Computed values

LiGaS2 (R-3m)
functional: DFT (PBEsol)
electron effective mass m*: 0.44 mₑ

Li2SnMoO6 (R3, #146)
functional: SCAN
electron effective mass m*: 0.90 mₑ

cubic perovskite CsPbBr3
functional: PBEsol+D3
electron effective mass m*: 0.17 mₑ

WMo2S6, sheet, +3.6% biaxial strain in its plane
functional: DFT (PBE)
electron effective mass m*: 0.35 mₑ

NaBr (Fm-3m, #225), on the lattice of NaCl
functional: PBEsol+SOC
electron effective mass m*: 0.29 mₑ

AuAlF4 (Cmmm, #65)
functional: DFT (LDA)
electron effective mass m*: 0.74 mₑ

PbTiO2Te (P4mm)
functional: WC
electron effective mass m*: 0.58 mₑ

CuScF4 (R-3m, #166)
functional: DFT (PBE)
electron effective mass m*: 0.60 mₑ

Na3PAs2Br2 (Fmm2, #42)
functional: PBE+D4
electron effective mass m*: 1.27 mₑ

Pb2TiSnO6 (Fm-3m, #225)
functional: DFT (PBEsol)
electron effective mass m*: 0.29 mₑ

Be2Zn2S3Se (P3m1)
functional: GLLB-SC
electron effective mass m*: 0.27 mₑ

Al3P2As (P3m1), +2.4% biaxial strain in the (0001) plane, other dimensions held
functional: DFT (LDA)
electron effective mass m*: 0.33 mₑ

In2GaAlP4 (P3m1, #156)
functional: DFT (PBE)
electron effective mass m*: 0.11 mₑ

HfZrNi2Sn2 (R3m, #160), -1% uniaxial strain along [0001]
functional: DFT (PBE)
electron effective mass m*: 0.50 mₑ

Pb3Ti2SiO9 (P4/mmm), at 5 GPa
functional: DFT (PBEsol)
electron effective mass m*: 0.61 mₑ

GaAl2As3 (Imm2, #44), -3.6% uniaxial strain along [100], other dimensions held
functional: optB88-vdW
remark: doubtful
electron effective mass m*: 0.32 mₑ